orthorhombic CsPbBr3 (space group Pnma) by DFT-LDA (remark: doubtful: it relaxed to a cell whose proportions differ from the given one's by over 8%) → calculated lowest direct bandgap 1.891 eV
dolomite-type SrB2SnO6 by HSE06@PBE → calculated lowest direct bandgap 5.857 eV